Calculated properties

| Crystal | Case | Method | Remark | Result |
|---|---|---|---|---|
| bare Cu(111) surface | (cyclopentadienyl)tris(dimethylamido)hafnium adsorbed on a full inhibitor layer of pyrrole (bound by pyrrole → C4H4N* + ½ H2; 4.0 per nm²), less one molecule per cell,, lateral cell area: 1.48 nm² | transition-state theory on r2SCAN+rVV10 | not checked against measurements; with estimated vibrations | activation energy of non-dissociative desorption at 250 °C (Arrhenius) 1.06 eV; log10 of the prefactor of molecular desorption in s⁻¹ at 250 °C 19.1; log10 k_des (k_des in s⁻¹) for desorption of the intact molecule at 150 °C 6.5; log10 k_des (k_des in s⁻¹) for desorption of the intact molecule at 250 °C 8.9; log10 k_des (k_des in s⁻¹) for desorption of the intact molecule at 350 °C 10.5 |
| amorphous HfO2 with 6.7 OH/nm² | tetrakis(ethylmethylamido)hafnium adsorbed on a full inhibitor layer of aniline (bound by aniline + OH* → C6H6N* + H2O; 4.2 per nm²), less one molecule per cell,, lateral cell area: 1.19 nm² | transition-state theory on r2SCAN+rVV10 | not checked against measurements; crowded by its periodic images; one patch of a glass that a learned potential made; with estimated vibrations | activation energy of non-dissociative desorption at 250 °C (Arrhenius) 0.86 eV; log10 of the prefactor of molecular desorption in s⁻¹ at 250 °C 20.4; log10 k_des (k_des in s⁻¹) for desorption of the intact molecule at 150 °C 10.1; log10 k_des (k_des in s⁻¹) for desorption of the intact molecule at 250 °C 12.1 |
| amorphous SiO2 with 4.1 OH/nm² | HfCl4 adsorbed on a full inhibitor layer of methanesulfonic acid (bound by MeSO3H + OH* → CH3SO3* + H2O; 3.4 per nm²), lateral cell area: 1.45 nm² | transition-state theory on optB88-vdW//r2SCAN+rVV10 | not checked against measurements; one patch of a glass that a learned potential made; the slab has a lower form; with estimated vibrations | activation energy of non-dissociative desorption at 250 °C (Arrhenius) 1.23 eV; log10 k_des (k_des in s⁻¹) for desorption of the intact molecule at 150 °C 4.1; log10 k_des (k_des in s⁻¹) for desorption of the intact molecule at 250 °C 6.9; log10 k_des (k_des in s⁻¹) for desorption of the intact molecule at 350 °C 8.8 |
| (111)-oriented TiN terminated by a full monolayer of fluorine instead of the next plane of nitrogen | bis(cyclopentadienyl)ruthenium adsorbed, lateral cell area: 0.93 nm² | transition-state theory on optB88-vdW//r2SCAN+rVV10 | not checked against measurements | activation energy of non-dissociative desorption at 250 °C (Arrhenius) 0.47 eV; log10 k_des (k_des in s⁻¹) for desorption of the intact molecule at 150 °C 10.4; log10 k_des (k_des in s⁻¹) for desorption of the intact molecule at 250 °C 11.5; log10 k_des (k_des in s⁻¹) for desorption of the intact molecule at 350 °C 12.2; log10 k_des (k_des in s⁻¹) for desorption of the intact molecule at 450 °C 12.7 |
| amorphous Si3N4 with 4.3 NH2 and 4.3 NH per nm² | (cyclopentadienyl)tris(dimethylamido)hafnium adsorbed on a full inhibitor layer of trichloro(propyl)silane (bound by Si(nPr)Cl3 + H* → SiC3H7Cl2* + HCl; 2.6 per nm²), 1.16 nm² cell | transition-state theory on ωB97M-V//r2SCAN+rVV10 | not checked against measurements; one patch of a glass that a learned potential made; the slab has a lower form; with estimated vibrations | activation energy of non-dissociative desorption at 250 °C (Arrhenius) 0.83 eV; log10 k_des (k_des in s⁻¹) for desorption of the intact molecule at 150 °C 9.2; log10 k_des (k_des in s⁻¹) for desorption of the intact molecule at 250 °C 11.1; log10 k_des (k_des in s⁻¹) for desorption of the intact molecule at 350 °C 12.4 |
| bare Mo(110) surface | trimethylindium adsorbed on a full inhibitor layer of (dimethylamino)trimethylsilane (bound by SiMe3(NMe2) → SiC5H14N* + ½ H2; 2.0 per nm²), lateral cell area: 1.54 nm² | transition-state theory on r2SCAN+rVV10 | not checked against measurements; with estimated vibrations | activation energy of non-dissociative desorption at 250 °C (Arrhenius) 0.40 eV; log10 of the prefactor of molecular desorption in s⁻¹ at 250 °C 16.3; log10 k_des (k_des in s⁻¹) for desorption of the intact molecule at 150 °C 11.6; log10 k_des (k_des in s⁻¹) for desorption of the intact molecule at 250 °C 12.5; log10 k_des (k_des in s⁻¹) for desorption of the intact molecule at 350 °C 13.1 |
| bare W(110) surface | MoO2Cl2 adsorbed on a full inhibitor layer of 3-hexyne (bound by hexyne → C6H9* + ½ H2; 3.4 per nm²), less one molecule per cell,, lateral cell area: 1.48 nm² | transition-state theory on r2SCAN+rVV10 | not checked against measurements; with estimated vibrations | activation energy of non-dissociative desorption at 400 °C (Arrhenius) 4.65 eV; log10 of the prefactor of molecular desorption in s⁻¹ at 400 °C 18.0; log10 k_des (k_des in s⁻¹) for desorption of the intact molecule at 250 °C -26.9; log10 k_des (k_des in s⁻¹) for desorption of the intact molecule at 400 °C -16.8; log10 k_des (k_des in s⁻¹) for desorption of the intact molecule at 550 °C -10.5 |
| amorphous Al2O3 with 7.2 OH per nm² | MoCl5 adsorbed on a full inhibitor layer of CF3C2H4SH (bound by CF3C2H4SH + OH* → C3H4SF3* + H2O; 2.7 per nm²), less one molecule per cell,, 1.11 nm² cell | transition-state theory on r2SCAN+rVV10 | not checked against measurements; one patch of a glass that a learned potential made; the slab has a lower form; with estimated vibrations | activation energy of non-dissociative desorption at 400 °C (Arrhenius) 1.85 eV; log10 of the prefactor of molecular desorption in s⁻¹ at 400 °C 19.4; log10 k_des (k_des in s⁻¹) for desorption of the intact molecule at 250 °C 1.6; log10 k_des (k_des in s⁻¹) for desorption of the intact molecule at 400 °C 5.6; log10 k_des (k_des in s⁻¹) for desorption of the intact molecule at 550 °C 8.1 |